Simulation summary

When a single Cu interstitial in densified amorphous SiO$_{2}$ (Fermi level at mid-gap) is calculated with PBEsol on r²SCAN geometries (remark: not checked against measurements; the glass is a bond-switching model), the most stable charge state is 1 e.